First-principles data

a near-interface C dangling bond backed by three Si, SiO2 on the polar faces of 4H-SiC, model 4 (0.8 Å into the 4H-SiC from interface 2, the C face, (000-1), of 4H-SiC against SiO2, total charge 0, reaction: C• + H2 → C-H + H) was studied in HISS (remark: one path at one site in one model; the same calculation in HSE06 missed its lab check), where its formation energy of the initial state from the neutral dangling bond and gas-phase H2 equals 0.65 eV, its relative energy of the transition state (zero: separated neutral dangling bond and H2 gas molecule) equals 0.85 eV and its ΔE(∞), reactants and products each at infinite separation equals 0.12 eV. the gas-phase reaction BH3(OH2) → BH3 + H2O was studied in PBE0-D3(BJ) (remark: this method missed its lab check), where its bond dissociation enthalpy, ΔH_298 equals 59.0 kJ mol⁻¹ and its molar reaction entropy Δ_rS_m at 298 K and 1 bar equals 123 J/(mol K). Within ωB97M-V//r2SCAN+rVV10, the ligand transfer F* + SiCl3(CH3) → Cl* + SiFCl2(CH3), which hands Cl to a top Si atom (originally bonded to 3 O and 1 F) on α-cristobalite SiO2(101), θ(F) = 4.9 nm⁻² (1.63 nm^2 surface supercell) (remark: r2SCAN+rVV10 missed its lab check on barriers) is found to have an E(TS) − E(adsorbed state) of 2.06 eV, a TS energy relative to separated reactants of 1.65 eV, a reverse barrier from the adsorbed products of 1.95 eV and an effective barrier including desorption, defined as the largest rise from any state to a later state of 2.06 eV. Within HSE06 at r2SCAN's lattice, a defect pair of a substitutional tantalum impurity at the hafnium site and a hydrogen interstitial in ordered Hf0.5Zr0.5O2 (Pc, No. 7) (polar orthorhombic phase, Hf and Zr in alternate (001) planes, charge 0, C1 symmetry, local vibrational mode: the 3rd highest of 3) is found to have a harmonic wavenumber of 1199 cm^-1. a SrTiO3–SrHfO3 perovskite superlattice with (111) orientation ((m, n) = (3, 1) cation planes, stress σ = 0, SG P-1, pc axes a ≤ b ≤ c) was studied in LDA (remark: the same calculation in PBEsol on the r2SCAN+rVV10 structure missed its lab check), where its ε∞ along a equals 5.76, its ε^∞_bb equals 5.73 and its optical-frequency dielectric constant for E ∥ c equals 5.79. Within r2SCAN+rVV10, manganese cluster (n = 6) on a monolayer WSe2 support (unreacted on the surface) (remark: this method missed its lab check; the program warned about an electronic state; the flat form isn't level) is found to have an energy of the heaped or upright form less the flat-lying form of -0.16 eV. the gas-phase dissociation SiCpMe3 → SiCpMe2 + CH3 was studied in PBE0-D3(BJ)//ωB97X-D3(BJ) (remark: not checked against measurements), where its bond dissociation energy D_0 equals 3.77 eV. Within r2SCAN+rVV10//rev-vdW-DF2, Ta(CO)4(ads) → Ta(CO)3(ads) + CO(ads) on ε-TaN(10-11) (N termination) (remark: the same calculation in rev-vdW-DF2 missed its lab check) is found to have an activation energy from the adsorbed reactant of 0.40 eV. a tetragonal P4mm PbTiO3(001) ferroelectric capacitor with Pt(001) electrodes under short-circuit boundary conditions (17 cation planes thick, ending in PbO, fcc Pt strained to fit the film, abrupt single-domain model, with Sr in place of all the outermost cations at its top interface, at the top electrode) was studied in TASK on r2SCAN+rVV10 geometries (remark: the same calculation in r2SCAN+rVV10 missed its lab check; carriers spilled into the film in r2SCAN+rVV10, so barriers and fields reflect a pinned band edge, not the interface; includes any change in the interface's bonding), where its electron barrier with polarization pointing away from the electrode minus that with it pointing toward the electrode equals 2.24 eV. A C atom (bonded to 3 H, and to 3 Ru of the surface) of intact adsorbed CH2 on 1 ML H(fcc)/Ru(0001) (coverage = 0.99/nm2) was studied in RPBE ΔSCF on r2SCAN+rVV10 geometries (remark: not checked against measurements; a bond of the surface opens), where its XPS chemical shift of C 1s vs. C bonded to 4 H in CH4(g) (adsorbate-free surface work function added) equals -2.04 eV. CH2NH adsorbed on Al/Ni-terminated NiAl(110) was studied in rev-vdW-DF2 (remark: this method missed its lab check on binding energies), where its ΔG of adsorption at 200 °C and a pressure of 10 Pa, harmonic adsorbate model equals 0.17 eV, its ΔG of adsorption at 300 °C and a pressure of 10 Pa, harmonic adsorbate model equals 0.44 eV and its ΔG of adsorption at 400 °C and a pressure of 10 Pa, harmonic adsorbate model equals 0.71 eV. Within PBE0-D3(BJ)//ωB97X-D3(BJ), the reactant complex of the gas-phase reaction Ru(C2H5)Cp(CO) + B(OH)(OSiH3)2 → RuH(OB(OSiH3)2)(C2H5)Cp(CO) (singlet; second reactant: a molecular model of boron's hydroxyl; surface modeled: silica) (remark: not checked against measurements) is found to have a ΔH(298 K) relative to separated reactants of -32.4 kJ mol⁻¹. Within scalar-relativistic MP2, an isolated system of one neutral yttrium atom and one neutral cadmium atom (lowest state found, impact parameter b = 0, vs. Ecm) (remark: not checked against measurements) is found to have a minimum internuclear distance at a collision energy of 3000 eV of 0.4843 Å. aqueous-phase Si–N bond breaking by H3PO4 in silicon nitride modeled by the Si(NH2)2F-NHSiH3 cluster (4 extra explicit H2O, [etchant] = 1 M, associative pathway) was studied in ωB97M-V/C-PCM//B3LYP-D4 (remark: this method missed its lab check; probably overstates the barrier, as another protonated group would leave first; ωB97M-V's Si-N barriers are far below those from measured etch rates), where its Gibbs free energy barrier at 25 °C (largest rise from the reactants or any preceding minimum) equals 40.1 kJ mol⁻¹ and its log10 of the Eyring rate constant per bond (s⁻¹) at 25 °C and 1 M etchant equals 5.8. the formation of the SiH3⁺/PH⁻ ion pair in electron collisions with free PH(SiH3) molecules was studied in B2GP-PLYP-D3(BJ)//ωB97X-D3(BJ) (remark: not checked against measurements), where its thermodynamic threshold (T = 0 K) equals 9.89 eV. A surface Si atom (bonded to 3 Co, and to O of the adsorbate; 0.1 Å above the adsorbate-free surface's top heavy atom) beside intact adsorbed SiMe3(OMe) on bare CoSi2(111), ending in a Si-Co-Si trilayer (coverage 0.91 per nm²) was studied in RPBE ΔSCF on r2SCAN+rVV10 geometries (remark: its lab check passed, but had no case like this), where its Si 2p3/2 core-level binding energy (CLBE, Fermi-level reference, aligned to one measured peak) equals 99.60 eV and its ΔBE(Si 2p3/2) vs. the substrate peak equals 0.10 eV. Within GGA-PBEsol, a substitutional tantalum impurity at the indium site in GaInZnO4 (R3m, No. 160) (modeled as ordered, charge state q = +2) (remark: its small supercell probably lowers the symmetry) is found to have an on-site spring constant k_min of tantalum in the most compliant direction of 16.2 eV/Å², an on-site force constant of Ta along the intermediate principal axis of 26.6 eV/Å² and an on-site spring constant k_max of tantalum in the direction of greatest stiffness of 26.7 eV/Å². the gas-phase dissociative electron attachment e⁻ + Zn(OH)(iPr-amd) → Zn(OH) + iPr-amd⁻ (iPr-amd: N,N'-diisopropylacetamidinato) was studied in ωB97M-V//ωB97X-D3(BJ) (remark: not checked against measurements), where its thermodynamic threshold (T = 0 K) equals 1.84 eV. magnesium- and titanium-codoped wurtzite Al0.75Sc0.25N, with 8.33% and 8.33% of cation sites occupied, respectively (zero stress, one Al28Sc12Ti4Mg4N48 special quasirandom structure (SQS), single-domain) was studied in HSE06 (remark: the same calculation in r2SCAN+rVV10 missed its lab check), where its d33 equals 23.9 pm/V, its d31 equals -8.4 pm/V, its d15 equals -2.1 pm/V and its effective piezoelectric coefficient d33,f of a clamped film along c equals 12.81 pm/V. the gas-phase oxidative addition Rh(EtCp) + SiH4 → RhH(EtCp)(SiH3) was studied in ωB97X-D3(BJ), where its reaction entropy change ΔS at 298 K and a pressure of 1 bar equals -166.8 J/(mol K) and its zero-point vibrational energy contribution to the heat of reaction equals 7.0 kJ mol⁻¹. Within harmonic transition-state theory on RPBE//rev-vdW-DF2, the step in which adsorbed N2H4 and adsorbed F react to give adsorbed NH2NH and adsorbed HF on Ir(111) is found to have a base-10 logarithm of the per-site reverse rate constant in s⁻¹ at 300 °C and unit coverages of 7.9. Within r2SCAN+rVV10 on rescaled rev-vdW-DF2 geometries, Al in place of one Mo atom 2.1 Å below the Mo(110) surface (remark: the same calculation in rev-vdW-DF2 missed its lab check on pure metals) is found to have an E_sub (Al replacing Mo, solid Al and Mo as references) of -0.49 eV and a solute segregation energy (zero at the corresponding site 4.4 Å deep, negative where this site is more stable) of 0.14 eV. the gas-phase reaction Sn(NEt2)4 + H2S → Sn(NEt2)3(SH) + HNEt2 was studied in PBE0-D3(BJ), where its magnitude of the imaginary frequency at the transition state equals 725 cm^-1, its breaking S-H bond length in the transition state equals 1.603 Å, its breaking Sn-N bond length in the transition state equals 2.119 Å, its length of the incipient N-H bond at the first-order saddle point equals 1.332 Å and its length of the incipient Sn-S bond at the first-order saddle point equals 3.862 Å. Within LDA, rutile TiO2 with 1 Sc for Ti and 1 Ta for Ti in 8 formula units (lowest arrangement found, stress-free, space group Cm, the ideal rutile cell's axes a ≤ b) (remark: not checked against measurements; functionals give different space groups; the cell is polar, so this may be a frozen ferroelectric's response; undoped rutile TiO2 comes out much too soft; includes local shifts around the defects) is found to have an ionic polarization calculated from formal charges of 2.8 μC cm⁻².